Calculated properties

We ran LDA (VWN) on ordered W0.5Mo0.5S2 (space group P-6m2, #187) ((0001)-plane biaxial strain: -2.4%) and found that its hole eff. mass (directional harmonic avg.) is 0.794 m₀.
When PdPtBr8 (space group Imm2, #44) is calculated with SCAN (remark: doubtful: it includes the strain energy of another functional's geometry), the enthalpy of formation is -0.4 eV per atom.